DFT results

Mg12Au2Ga5 in C2/m by r²SCAN -> theoretical band gap with spin-orbit coupling 0.00 eV
Sr2MgPt4Sb3 in P-4m2 by r²SCAN -> states at the Fermi level 0.40 per eV per atom
NaTl4In3Br8 in R-3m by r2SCAN+rVV10 -> volume 34.5 Å³ per atom
La2Ni7Al12 in P-6 by r²SCAN -> formation energy -0.58 eV per atom